First-principles data

r2SCAN predicts that BaAu6Si2 [P4/mmm] has a lightness in the CIE L*a*b* color space of 81, an a* value of -2, a b* value of -3 and a C* (CIELAB color) of 3. r2SCAN gives BaAg4In2 [I4/mcm] a lightness in the CIE L*a*b* color space of 80, an a* value of -4, a b* value of -1 and a C* (CIELAB color) of 4. r2SCAN gives YbIrSn [P-62m] a lightness in the CIE L*a*b* color space of 77, an a* value of 2, a b* value of 6 and a C* (CIELAB color) of 6. r2SCAN gives ZrTi2InC [P4/mmm] a lightness in the CIE L*a*b* color space of 77, an a* value of -3, a b* value of -3 and a C* (CIELAB color) of 4. r2SCAN gives SrYRh2In4 [Amm2] a lightness in the CIE L*a*b* color space of 75, an a* value of 5, a b* value of -1 and a C* (CIELAB color) of 5. r2SCAN predicts that MgIn4Sn3 [Immm] has a lightness in the CIE L*a*b* color space of 94, an a* value of 0.00, a b* value of 0.00 and a C* (CIELAB color) of 0.00. r2SCAN gives praseodymium tetraboride (PrB4) [P4/mbm] a lightness in the CIE L*a*b* color space of 64, an a* value of 6, a b* value of 1 and a C* (CIELAB color) of 7. r2SCAN gives CaCu2 [Imma] a lightness in the CIE L*a*b* color space of 85, an a* value of -3, a b* value of 10 and a C* (CIELAB color) of 11.